DFT results

With r2SCAN, we obtain for orthorhombic titanium vanadium nitride Ti3VN4 (Cmmm) a net spin moment of 0.0 μ_B/atom.
With r2SCAN+D4, we obtain for cubic Ge3Sb4 (P-43m) a net spin moment of 0.0 μ_B/atom.
Calculations on tetragonal Li4Mn9Fe2GeO16 (P-4m2) with r2SCAN+U (remark: the magnetic order is undecided) yield a net spin moment of 0.8 μ_B/atom.
Calculations on monoclinic lithium cobalt iron sulfide Li4CoFeS4 (Pm) with r2SCAN yield a net spin moment of 0.0 μ_B/atom.
With r2SCAN, we obtain for rhombohedral LiAl2O3F (R-3m) a net spin moment of 0.0 μ_B/atom.
Calculations on monoclinic barium aluminum rhodium oxide BaAlRhO4 (Pc) with r2SCAN yield a net spin moment of 0.0 μ_B/atom.
With r2SCAN, we obtain for tetragonal intermetallic Ti2Zn5Sn (P4/mmm) a net spin moment of 0.0 μ_B/atom.
With r2SCAN+rVV10, we obtain for monoclinic LaMg2MnGaP4 (P2_1/m) a net spin moment of 0.0 μ_B/atom.
Calculations on WFeSi2 (P21) with r2SCAN (remark: the magnetic order is undecided) yield a net spin moment of 0.2 μ_B/atom.
Calculations on NiCu6Sn (P4/nmm) with r2SCAN yield a net spin moment of 0.0 μ_B/atom.
Calculations on NiVF4 (P2/c) with r2SCAN+U yield a net spin moment of 0.0 μ_B/atom.
Calculations on trigonal Ti6CN (P-31c) with r2SCAN yield a net spin moment of 0.0 μ_B/atom.
Calculations on cubic intermetallic CaIn2 (Fd-3m) with r2SCAN yield a net spin moment of 0.0 μ_B/atom.
With r2SCAN+rVV10, we obtain for monoclinic OsSbO5 (P2_1/c) a net spin moment of 0.0 μ_B/atom.
With r2SCAN, we obtain for rhombohedral TlGeSe3 (R-3c) a net spin moment of 0.0 μ_B/atom.
With r2SCAN+rVV10, we obtain for rhombohedral bismuth aluminum telluride BiAl3Te3 (R-3m) a net spin moment of 0.0 μ_B/atom.
With r2SCAN, we obtain for rhombohedral rhodium(II) oxide (RhO) (R-3m) (remark: the magnetic order is undecided) a net spin moment of 0.1 μ_B/atom.
Calculations on Cu3Zn3In (P-3m1) with r2SCAN yield a net spin moment of 0.0 μ_B/atom.
Calculations on tetragonal zinc tin arsenide ZnSn2As2 (I4_1/amd) with r2SCAN+rVV10 yield a net spin moment of 0.0 μ_B/atom.
Calculations on tetragonal strontium cadmium aluminum fluoride SrCdAlF7 (P4mm) with r2SCAN yield a net spin moment of 0.0 μ_B/atom.
With r2SCAN+rVV10, we obtain for monoclinic zirconium oxycarbonate (ZrO(CO3)) (P2_1/m) a net spin moment of 0.0 μ_B/atom.
With r2SCAN, we obtain for tetragonal intermetallic TaNbMoAu (P4/nmm) a net spin moment of 0.0 μ_B/atom.
With HSE06+D3, we obtain for tetragonal FeIn2Se3S (P4_1) a net spin moment of 0.0 μ_B/atom.
Calculations on trigonal gallium titanium nitride GaTiN2 (P3m1) with r2SCAN yield a net spin moment of 0.2 μ_B/atom.
Calculations on BaMo2O6 (Pnma) with r2SCAN yield a net spin moment of 0.0 μ_B/atom.
With r2SCAN+rVV10, we obtain for monoclinic titanium molybdenum arsenide Ti2MoAs5 (C2/m) a net spin moment of 0.0 μ_B/atom.
Calculations on orthorhombic intermetallic Y3Co13Al2 (Cmmm) with r2SCAN yield a net spin moment of 0.0 μ_B/atom.
With r2SCAN+U, we obtain for monoclinic nickel iron fluoride NiFe2F8 (C2) a net spin moment of 0.0 μ_B/atom.
With r2SCAN, we obtain for GdNi2O4 (Fd-3m) a net spin moment of 1.4 μ_B/atom.
With r2SCAN, we obtain for orthorhombic titanium manganese silicide TiMnSi4 (F222) a net spin moment of 0.0 μ_B/atom.
With r2SCAN, we obtain for triclinic MoB2O6 (P1) a net spin moment of 0.0 μ_B/atom.
With r2SCAN, we obtain for triclinic rhodium fluoride Rh3F4 (P-1) (remark: the magnetic order is undecided) a net spin moment of 0.0 μ_B/atom.